Calculated properties

Task: estimate the PBE result for the (11-20) surface of VN (P63mc) (8.9 Å film).
Answer: work function 3.90 eV
In the lab, VN (Fm-3m) shows a work function of 3.56 eV.

Q: What does HSE06 give for a sheet of BiSbSeTe2?
A: The ionization energy is 5.33 eV.

Q: What does PBE give for monoclinic Ga5As3Sb2 (Cm)?
A: The volume is 26.3 Å³/atom.

Q: What does HSE06@PBE give for tetragonal BaSrInTaO6 (I4/mmm)?
A: The calculated band gap is 2.53 eV.

Task: estimate the optB86b-vdW result for 1T-TiSe2 (P-3m1).
Answer: density of states within about 0.2 eV of the Fermi level 0.318 states/eV per atom and mean Fermi velocity 4.181 10⁵ m/s

Task: estimate the r2SCAN+D3(BJ)-ATM result for a neutral H interstitial in trigonal SnSi2CGe2 (P3m1) (under -2% of biaxial strain in the (0001) plane (on the ordered crystal's own axes), 54-atom cell).
Answer: calculated gap between filled and empty levels 0.000 eV

Q: What does PBE give for the delta-WN (11-20) surface (8.6 Å film)?
A: The work function is 4.50 eV.
As measured, WN (phase not stated) has a work function of 5 eV.

Task: estimate the MACE-MPA-0 (machine-learned potential) result for orthorhombic TiNb2MoSi8 (C222).
Answer: shear modulus (Hill average) 128.2 GPa, Young's modulus (Hill average) 315.9 GPa and Poisson's ratio (Hill average) 0.232

Task: estimate the MS2 result for the (010) surface of SnS (Pnma) (4.0 Å film).
Answer: ionization energy 5.27 eV
In the lab, SnS (Pnma) shows an ionisation energy of 4.71 eV (single crystal, 300 K, XPS).

Q: What does PBE+D4 give for a neutral O interstitial in orthorhombic SiSe2 (Ibam) (36-atom cell, Si-rich) (remark: doubtful: it includes the strain energy of another functional's geometry)?
A: The defect formation energy is -1.30 eV.

Task: estimate the MACE-MPA-0 (machine-learned potential) result for a neutral Ge vacancy (next to 3 C) in Ge3C (P63mc) (32-atom cell, Ge-rich).
Answer: defect formation energy 0.17 eV

Task: estimate the PBE+D3 result for a neutral Sb vacancy (site 1 of 3) in monoclinic BiSb3Se2Te4 (Cm) (30-atom cell).
Answer: calculated widest gap near the Fermi level 0.386 eV and calculated gap between filled and empty levels 0.000 eV

Q: What does PBEsol give for the rutile-type CoF2 (001) surface (4.8 Å film)?
A: The net moment is 1.00 μB/atom.

Task: estimate the PBE+D3(BJ) result for hexagonal MgCd2S3 (P63mc).
Answer: calculated widest gap near the Fermi level 1.656 eV and calculated gap between filled and empty levels 1.656 eV

Task: estimate the LDA result for trigonal CaMn2PAs (P3m1).
Answer: lattice constant a 3.747 Å and lattice constant c 6.733 Å

Q: What does PBE+rVV10L give for the L10 MnGa (110) surface (9.6 Å film)?
A: The work function is 4.62 eV.